PBE0-D3(BJ)//ωB97X-D3(BJ) predicts that the gas-phase EI fragmentation ZrHF3 + e⁻ → [ZrF3]⁺ + H + 2e⁻ (remark: not checked against measurements) has a reaction threshold energy from thermochemistry at 0 K of 10.92 eV.

r2SCAN-D4//ωB97X-D3(BJ) predicts that the gas-phase dissociative electron attachment e⁻ + Rh(CO)(NO) → Rh(CO) + NO⁻ (remark: not checked against measurements) has a reaction threshold energy from thermochemistry at 0 K of 2.61 eV.

CCSD(T)//ωB97X-D3(BJ) gives the gas-phase dissociative electron attachment e⁻ + GeH2(OMe) → GeH(OMe)⁻ + H (remark: not checked against measurements) a reaction threshold energy from thermochemistry at 0 K of 1.15 eV.

CCSD(T)//ωB97X-D3(BJ) gives the gas-phase ion-pair formation e⁻ + AlF2Br → AlFBr⁺ + F⁻ + e⁻ (remark: not checked against measurements) a reaction threshold energy from thermochemistry at 0 K of 11.32 eV.

B2GP-PLYP-D3(BJ)//ωB97X-D3(BJ) gives the gas-phase dissociative electron attachment e⁻ + ZnEt(NH2) → ZnEt⁻ + NH2 (remark: not checked against measurements) a reaction threshold energy from thermochemistry at 0 K of 2.81 eV.

ωB97M-V//ωB97X-D3(BJ) gives the gas-phase dissociative electron attachment e⁻ + Co(MeCp)H → Co(MeCp) + H⁻ (remark: not checked against measurements) a reaction threshold energy from thermochemistry at 0 K of 2.26 eV.

PBE0-D3(BJ)//ωB97X-D3(BJ) gives the gas-phase ion-pair formation e⁻ + LaCl2(SMe) → LaCl2⁺ + SMe⁻ + e⁻ (remark: not checked against measurements) a reaction threshold energy from thermochemistry at 0 K of 7.91 eV.

PBE0-D3(BJ)//ωB97X-D3(BJ) gives the gas-phase dissociative ionization e⁻ + CuCp(SMe2) → CuCp + Me2S⁺ + 2 e⁻ (remark: not checked against measurements) a reaction threshold energy from thermochemistry at 0 K of 10.12 eV.

r2SCAN-D4//ωB97X-D3(BJ) predicts that the gas-phase dissociative ionization e⁻ + Hf(OiPr)2 → Hf(OiPr) + OiPr⁺ (rearranged) + 2 e⁻ (remark: not checked against measurements) has a reaction threshold energy from thermochemistry at 0 K of 10.61 eV.

CCSD(T)//ωB97X-D3(BJ) gives the gas-phase ion-pair formation e⁻ + IF2 → IF⁺ + F⁻ + e⁻ (remark: not checked against measurements) a reaction threshold energy from thermochemistry at 0 K of 9.08 eV.

B2GP-PLYP-D3(BJ)//ωB97X-D3(BJ) predicts that the gas-phase dissociative electron attachment e⁻ + SiH3(Me-amd) → SiH3⁻ + Me-amd (Me-amd: N,N'-dimethylacetamidinato) (remark: not checked against measurements) has a reaction threshold energy from thermochemistry at 0 K of 2.75 eV.

CCSD(T)//ωB97X-D3(BJ) predicts that the gas-phase dissociative electron attachment e⁻ + Ga(dmae) → Ga + dmae⁻ (dmae: 2-dimethylaminoethoxo) (remark: not checked against measurements) has a reaction threshold energy from thermochemistry at 0 K of 2.72 eV.

ωB97M-V//ωB97X-D3(BJ) predicts that the gas-phase ion-pair formation e⁻ + SiH2(nBu) → SiH(nBu)⁺ + H⁻ + e⁻ (remark: not checked against measurements) has a reaction threshold energy from thermochemistry at 0 K of 9.52 eV.

CCSD(T)//ωB97X-D3(BJ) predicts that the dissociative (e,2e) ionization of gas-phase MoO2Cl(OH) to OH⁺ and neutral MoO2Cl (remark: not checked against measurements; some of this molecule's thresholds have a large triples correction) has a reaction threshold energy from thermochemistry at 0 K of 17.51 eV.

ωB97M-V//ωB97X-D3(BJ) predicts that the gas-phase dissociative ionization e⁻ + AlMe2(OAc) → AlMe(OAc) + CH3⁺ + 2 e⁻ (remark: not checked against measurements) has a reaction threshold energy from thermochemistry at 0 K of 13.56 eV.

CCSD(T)//ωB97X-D3(BJ) predicts that the gas-phase ion-pair formation e⁻ + Rh(allyl)(CO) → Rh(CO)⁻ + allyl⁺ + e⁻ (remark: not checked against measurements) has a reaction threshold energy from thermochemistry at 0 K of 9.69 eV.

PBE0-D3(BJ)//ωB97X-D3(BJ) predicts that the gas-phase dissociative electron attachment e⁻ + NbMe5 → NbMe4⁻ + CH3 (remark: not checked against measurements) has a reaction threshold energy from thermochemistry at 0 K of 1.17 eV.

PBE0-D3(BJ)//ωB97X-D3(BJ) predicts that the gas-phase ion-pair formation e⁻ + AlMe2(OAc) → AlMe(OAc)⁺ + CH3⁻ + e⁻ (remark: not checked against measurements) has a reaction threshold energy from thermochemistry at 0 K of 9.65 eV.

B2GP-PLYP-D3(BJ)//ωB97X-D3(BJ) gives the gas-phase ion-pair formation e⁻ + Hf(NH2)3(NMe2) → Hf(NH2)2(NMe2)⁺ + NH2⁻ + e⁻ (remark: not checked against measurements) a reaction threshold energy from thermochemistry at 0 K of 9.49 eV.

B2GP-PLYP-D3(BJ)//ωB97X-D3(BJ) gives the gas-phase dissociative ionization e⁻ + MoCl(OEt) → Mo(OEt)⁺ + Cl + 2 e⁻ (remark: not checked against measurements) a reaction threshold energy from thermochemistry at 0 K of 11.30 eV.

B2GP-PLYP-D3(BJ)//ωB97X-D3(BJ) gives the gas-phase dissociative electron attachment e⁻ + PPhCl2 → PCl2⁻ + Ph (remark: not checked against measurements) a reaction threshold energy from thermochemistry at 0 K of 1.92 eV.

r2SCAN-D4//ωB97X-D3(BJ) gives the gas-phase dissociative electron attachment e⁻ + AlH3(NHMe2) → AlH2(NHMe2) + H⁻ (remark: not checked against measurements) a reaction threshold energy from thermochemistry at 0 K of 2.89 eV.

B2GP-PLYP-D3(BJ)//ωB97X-D3(BJ) gives the gas-phase DEA channel SiH3(OCH2CF3) + e⁻ → SiH3 + OCH2CF3⁻ (remark: not checked against measurements) a reaction threshold energy from thermochemistry at 0 K of 2.28 eV.

ωB97M-V//ωB97X-D3(BJ) predicts that the process ZrCl4(PH3)(g) + e⁻ → ZrCl3(PH3)(g) + Cl⁺(g) + 2e⁻ (remark: not checked against measurements) has a reaction threshold energy from thermochemistry at 0 K of 17.65 eV.